Computed values

r2SCAN+rVV10 predicts that (cyclopentadienyl)tris(dimethylamido)hafnium adsorbed on a full inhibitor layer of butanal (bound by butanal → C4H7O* + ½ H2; 3.8 per nm²), less one molecule per cell, on bare Ru(0001) (1.57 nm² cell) (remark: the inhibitors move aside, over an unknown barrier) has a shortest distance from the molecule's H to the surface's Ru of 2.04 Å, a Δz of the precursor's Hf from the undisturbed layer's top heavy atom, positive above it of 1.5 Å and a q_Bader of the adsorbed molecule of 0.10 e.